compound, space group, theory, remark, hole effective mass mh* harmonically averaged over directions [m_0]
PtS2Cl2, C2/m, rVV10, doubtful, 1.161